Simulation summary

1. wurtzite AlN, Na_Al, charge 0, spin 1, about Cs symmetry, nucleus: N with 3 Al at 1.82 to 1.84 Å and 1 Na at 2.20 Å, 3.55 Å from the atom with the most spin: DD-PBE0 on HSE06 geometries ¹⁴N Fermi contact hyperfine constant 1.46 MHz, ¹⁴N dipolar HFCC A_dip (A∥ = A_iso + 2A_dip) 1.63 MHz, e²Qq/h (¹⁴N) -0.35 MHz, Voronoi spin population of the atom 0.067 electrons